compound  case  theory  remark  result
amorphous In-Ga-Zn-O (In:Ga:Zn = 3:2:1)  O atom (bonded to 1 In and 2 Ga; 3.56 Å from the defect) at an O vacancy holding one H (charge -1; as H on metal; the missing O was bonded to 2 In and 1 Zn; nearest metals In at 2.0 Å, Zn at 2.3 Å, In at 2.5 Å, Ga at 2.8 Å and Ga at 3.4 Å)  LAK on r2SCAN geometries  such values missed their lab check; a learned potential made the glass; it may ionize in a larger cell; metals trap two of the electrons, and in HSE06 such forms are almost never as stable as charge +1  ¹⁷O quadrupole coupling C_Q (eQV_zz/h) 5.12 MHz
monoclinic hafnium oxide  point defect Sc_Hf, charge 0, spin 1/2, about C1 symmetry  DFT-HSE06  a lower, rearranged state exists  total spin-up minus spin-down population of the Hf atoms -0.03 electrons; total spin-up minus spin-down population of the O atoms 1.04 electrons; total spin-up minus spin-down population of the Sc atoms -0.01 electrons
dissociation step NO(a) → N(a) + O(a) on Ni₂Si(100) (δ phase, Ni termination, b < a < c)  -  RPBE//rev-vdW-DF2  not checked against measurements  energy of reaction with all species adsorbed separately -0.91 eV
self-trapped holes (a peroxide at charge +2) in amorphous In-Ga-Zn oxide (In:Ga:Zn = 10:1:1)  mean over sites at the top of the valence band, Fermi level at the conduction band minimum, against the perfect film  DD-PBE0  a learned potential made the glass; not checked against measurements, and a related check on crystals missed  defect formation energy E^f[X^q] for q = +2 2.89 eV